First-principles data

Crystal	System	Functional	Result
third transition state in the aqueous cleavage of the Si-O bond of SiF3-OGa(OH)2(H2O) (a cluster model of a silicate of Ga) by water	3 further explicit waters, in pure water, associative path; at this point: Si-O breaks	B3LYP-D4/C-PCM	silicon–oxygen separation along the bond to the leaving group 2.539 Å; magnitude of the imaginary vibrational frequency 61 cm-1
TS1 for Si–O cleavage by H$_3$PO$_4$ in the SiO$_2$ cluster model Si(OH)$_3$-OSiH$_3$ in aqueous solution	no further explicit waters, etchant at 1 mol/L, associative path; at this point: Si-O forms and H transfer	B3LYP-D4/C-PCM	silicon–oxygen separation along the bond to the leaving group 1.765 Å; magnitude of the imaginary vibrational frequency 254 cm-1; Si-O distance (forming bond) 1.861 Å; angle between the incoming and leaving groups at the reaction center 87 degrees